crystal	case	functional	remark	log10 of net reaction events per site per second at 150 °C, disregarding competing reactions	log10 of net reaction events per site per second at 250 °C, disregarding competing reactions	log10 of net reaction events per site per second at 350 °C, disregarding competing reactions	log10 of net reaction events per site per second at 450 °C, disregarding competing reactions
(-111) facet of monoclinic HfO2 bearing 2.3 terminal and 2.3 bridging hydroxyl (OH) groups per square nanometer	reaction O-H* + Ru(dmbd)(CO)3 → O-Ru(CO)3(dmbd·H)* (Ru(dmbd)(CO)3 = tricarbonyl(2,3-dimethylbutadiene)ruthenium), 10 Pa gas pressure, 1.31 nm² cell	transition-state theory on HSE06-D3(BJ)//r2SCAN+rVV10	r2SCAN+rVV10 missed its lab check on sticking probabilities; a lower path may exist; the product can fall back, so it assumes a further step that takes 1 s; with estimated vibrations	-12.7	-13.1	-13.6	-13.9
(101) surface of α-cristobalite SiO2 at a coverage of 4.9 NH2 nm⁻²	reaction N-H* + MoOCl4 → N-MoOCl3* + HCl, 10 Pa gas pressure, 1.63 nm² cell	transition-state theory on optB88-vdW//r2SCAN+rVV10	r2SCAN+rVV10 missed its lab check on sticking probabilities; the adsorbed by-product has given its proton to another atom; the slab has a lower form; the surface is metastable, as it has a lower form	3.5	3.3	2.6	2.0